Computed values

[DFT (PBEsol)] tetragonal Cs4TlI5 (I4): second-order elastic constant C44 = 2.05 GPa, highest zone-center phonon frequency of the computed cell = 72.59 cm^-1, Poisson's ratio (Voigt–Reuss–Hill average) = 0.310, polycrystalline longitudinal sound velocity = 1.937 km/s, isotropic aggregate V_S = 1.016 km/s, Debye temperature Θ_D from the average sound velocity = 90.17 K
[MACE-MPA-0 (machine-learned potential)] tetragonal MgRh2Al (P4/mmm): second-order elastic constant C44 = 92.65 GPa, Poisson's ratio (Voigt–Reuss–Hill average) = 0.253, polycrystalline longitudinal sound velocity = 5.902 km/s, isotropic aggregate V_S = 3.395 km/s, Debye temperature Θ_D from the average sound velocity = 461.5 K